At the r2SCAN level, EuCuSeF (P4/nmm, #129) shows a magnetisation μ_0M of 1.15 T.
At the r2SCAN+rVV10 level, CrPSe3 (Pnma) shows a magnetisation μ_0M of 0.31 T.
At the r2SCAN+U level, NiRhTeO6 (P42nm) shows a magnetisation μ_0M of 0.36 T.
According to r2SCAN, Zr2RuZn3 (R-3m) has a magnetisation μ_0M of 0.14 T and a spin polarisation at the Fermi level of 0.0 %.
According to r2SCAN+rVV10, Na4Pu3HfTe8 (R-3m, #166) has a magnetisation μ_0M of 0.37 T and a spin polarisation at the Fermi level of 100 %.
According to r2SCAN+rVV10, RbMgPuBr6 (P-31c, #163) has a magnetisation μ_0M of 0.18 T.
At the r2SCAN+rVV10 level, La4P3 (R-3m, #166) shows a magnetisation μ_0M of 0.022 T and a spin polarisation at the Fermi level of -6 %.
According to r2SCAN, CaYRu2In4 (Amm2, #38) has a magnetisation μ_0M of 0.013 T and a spin polarisation at the Fermi level of 5 %.
According to r2SCAN, CrCu4Sn (F-43m, #216) has a magnetisation μ_0M of 0.56 T and a spin polarisation at the Fermi level of 74 %.
At the r2SCAN level, TiV4Cr (P4/mmm, #123) shows a magnetisation μ_0M of 0.050 T and a spin polarisation at the Fermi level of 17 %.
According to r2SCAN, Ba4RhPd (P21/c, #14) has a magnetisation μ_0M of 0.027 T and a spin polarisation at the Fermi level of -57 %.
At the r2SCAN+rVV10 level, TaNb2VTe8 (R3m, #160) shows a magnetisation μ_0M of 0.13 T and a spin polarisation at the Fermi level of -12 %.
According to r2SCAN, FeNi2Cu (I4/mmm, #139) has a magnetisation μ_0M of 1.11 T and a spin polarisation at the Fermi level of -43 %.
According to r2SCAN+rVV10, Cu2RhBr6 (C2/m, #12) has a magnetisation μ_0M of 0.054 T and a spin polarisation at the Fermi level of -100 %.
At the r2SCAN level, Li2LaCeS4 (P2/m, #10) shows a magnetisation μ_0M of 0.064 T.
At the r2SCAN+rVV10 level, TlIn2UCl8 (P2/m) shows a magnetisation μ_0M of 0.031 T.
According to r2SCAN+rVV10, Cs4EuCl6 (R-3c, #167) has a magnetisation μ_0M of 0.20 T.
At the r2SCAN level, La3Ni7Rh2 (R-3m) shows a magnetisation μ_0M of 0.14 T and a spin polarisation at the Fermi level of -41 %.
At the r2SCAN level, MgNiPt2 (P4/mmm, #123) shows a magnetisation μ_0M of 0.25 T and a spin polarisation at the Fermi level of -46 %.
According to r2SCAN, Ti6Sb2N (P-3m1, #164) has a magnetisation μ_0M of 0.025 T and a spin polarisation at the Fermi level of -6 %.
At the r2SCAN+rVV10 level, La6As5 (C2/m, #12) shows a magnetisation μ_0M of 0.035 T and a spin polarisation at the Fermi level of -15 %.
At the r2SCAN+U+rVV10 level, LiSrMnCl6 (C2) shows a magnetisation μ_0M of 0.21 T.
According to r2SCAN, AgCuF3 (P4/mbm, #127) has a magnetisation μ_0M of 0.19 T and a spin polarisation at the Fermi level of -100 %.
At the r2SCAN+rVV10 level, SrOs2O8 (C2/m) shows a magnetisation μ_0M of 0.13 T and a spin polarisation at the Fermi level of 100 %.